According to PET-OMAD-S (machine-learned potential), Ge2Sn [I41/amd] (remark: without LO-TO splitting) has a highest Γ-point phonon frequency of 244 1/cm.